Computed values

formula, symmetry, method, remark, result
TiRuO4, I41md, r2SCAN+U, -, maximum local moment m_max 1.14 μ_B; volume magnetization μ0M 0.00 T; energy change from FM to the most stable non-FM ordering -95 meV per magnetic atom
cubic AlCu4LiO8, #216, r2SCAN+U, -, maximum local moment m_max 0.99 μ_B; volume magnetization μ0M 0.00 T; energy change from FM to the most stable non-FM ordering -6 meV per magnetic atom
orthorhombic MgCu3Si4O12, #51, r2SCAN+U, -, maximum local moment m_max 0.74 μ_B; volume magnetization μ0M 0.00 T; energy change from FM to the most stable non-FM ordering -2.6 meV per magnetic atom
orthorhombic CoK2O3, #64, r2SCAN meta-GGA, -, maximum local moment m_max 2.75 μ_B; volume magnetization μ0M 0.00 T; energy change from FM to the most stable non-FM ordering -317 meV per magnetic atom
trigonal cesium hexafluororhenate(IV) (Cs2ReF6), #164, r2SCAN meta-GGA, -, maximum local moment m_max 1.48 μ_B; volume magnetization μ0M 0.00 T; energy change from FM to the most stable non-FM ordering -1 meV per magnetic atom
cubic Ni2Mn3Si, #227, r2SCAN meta-GGA, the magnetic order is undecided, maximum local moment m_max 3.75 μ_B; volume magnetization μ0M 0.65 T; absolute spin polarisation at the Fermi level 15 %; energy change from FM to the most stable non-FM ordering -1 meV per magnetic atom
Li8Mn3Ge4O15, Cm, r2SCAN+U, -, maximum local moment m_max 3.91 μ_B; volume magnetization μ0M 0.00 T; energy change from FM to the most stable non-FM ordering -155 meV per magnetic atom
monoclinic Sn2CoO2F3, #14, r2SCAN+U+rVV10, -, maximum local moment m_max 2.64 μ_B; energy change from FM to the most stable non-FM ordering -13 meV per magnetic atom